1. Li8GdAg (space group P4mm, No. 99): r2SCAN largest atomic magnetic moment 7.38 μB, saturation magnetic polarisation Js 0.00 T, absolute spin polarisation at the Fermi level 0.0 %, magnetic energy difference ΔE = E_other − EFM (lowest-energy other order) -19 meV per magnetic atom